Calculated properties

Task: estimate the rev-vdW-DF2 result for TaW2S4Se2 in P3m1 (+0.75% biaxial strain in the (0001) plane).
Answer: average volume per atom 20.0 Å³/atom